First-principles data

Compound, Symmetry, System, Functional, Long-wavelength refractive index from DMFT
PbVO3, P4mm, -, "r2SCAN+DMFT at 600 K with no U on the anions, paramagnetic, at long wavelengths", 2.607
CrO(PO4), Pnma, "double counting: following, bands: r2scan, kelvin: 600, wavelength: 633", "r2SCAN+DMFT at 600 K with no U on the anions, paramagnetic, at long wavelengths", 2.259